Simulation summary

At the r²SCAN level, NaCuTe [P4/nmm] (temperature: 600, doping: 20) shows a conductivity mass with 10²⁰ electrons per cm³ at 600 K of 0.27 mₑ, a complexity factor with 10²⁰ electrons per cm³ at 600 K of 3.1, a peak power factor with electrons at 600 K for 10 fs along the best axis of 57.4 μW/(cm K²), a conductivity mass with 10²⁰ holes per cm³ at 600 K of 0.74 mₑ, a complexity factor with 10²⁰ holes per cm³ at 600 K of 1.7 and a peak power factor with holes at 600 K for 10 fs along the best axis of 35.1 μW/(cm K²).
According to r²SCAN, hexagonal Li₃P [P6₃/mmc, no. 194] (temperature: 600, doping: 20) has a conductivity mass with 10²⁰ electrons per cm³ at 600 K of 0.34 mₑ, a complexity factor with 10²⁰ electrons per cm³ at 600 K of 1.9, a peak power factor with electrons at 600 K for 10 fs along the best axis of 16.6 μW/(cm K²), a conductivity mass with 10²⁰ holes per cm³ at 600 K of 1.03 mₑ, a complexity factor with 10²⁰ holes per cm³ at 600 K of 2.4 and a peak power factor with holes at 600 K for 10 fs along the best axis of 39.6 μW/(cm K²).